Calculated properties

| crystal | symmetry | method | result |
|---|---|---|---|
| AgBi2SbO6 | R3, No. 146 | DFT (r2SCAN) | convex hull distance ΔE_hull 71 meV per atom; cohesive energy per atom 3.89 eV per atom; density ρ 8.40 g/cc; spin-orbit-corrected formation energy per atom -1.089 eV per atom |
| Na4PbCl6 | Cmcm | DFT (r2SCAN) | volume per atom 23.7 Å3/atom |